DFT results

r2SCAN + Landauer transport run on Ni impurity at the hcp Ru (10-11)[1-210] symmetric tilt GB, substituting for Ru, 1.52 solute atoms per nm² (remark: this method missed its lab check on pure metals' clean boundaries; may not be converged) finished: added area-specific resistance vs. the undoped boundary = 0.066 fΩ m², specific resistance = 0.351 fΩ m², electron reflection coefficient R (mean) = 36.3 %, Landauer conductance per unit cross-sectional area = 1.035 ×10¹⁵ S/m²
PBEsol + Landauer transport run on symmetric Σ17 (530)[001] tilt boundary in bcc Mo with N atoms at the interface, interstitial, 3.46 solute atoms per nm² (remark: the same calculation in r2SCAN missed its lab check on pure metals' clean boundaries; may not be converged) finished: added area-specific resistance vs. the undoped boundary = 0.113 fΩ m², specific resistance = 0.924 fΩ m², electron reflection coefficient R (mean) = 53.3 %, Landauer conductance per unit cross-sectional area = 0.5771 ×10¹⁵ S/m²
r2SCAN + Landauer transport run on Cl solute at the fcc Cu Σ3 (111)[1-10] STGB (coherent twin), substituting for Cu, 6.02 solute atoms per nm² (remark: this method missed its lab check on pure metals' clean boundaries; the solute hardly binds there; the solute's site lies off the boundary plane; the solute changed the boundary's structure; the solute may have parted the grains; may not be converged) finished: added area-specific resistance vs. the undoped boundary = 6.21 fΩ m², specific resistance = 6.24 fΩ m², electron reflection coefficient R (mean) = 87.4 %, Landauer conductance per unit cross-sectional area = 0.1402 ×10¹⁵ S/m²
LAK + Landauer transport run on Mo at the Σ5 (210)[001] symmetric tilt grain boundary in fcc Rh, substituting for Rh, 3.1 solute atoms per nm² (remark: the same calculation in r2SCAN missed its lab check on pure metals' clean boundaries; may not be converged) finished: added area-specific resistance vs. the undoped boundary = 0.135 fΩ m², specific resistance = 0.437 fΩ m², electron reflection coefficient R (mean) = 50.9 %, Landauer conductance per unit cross-sectional area = 1.165 ×10¹⁵ S/m²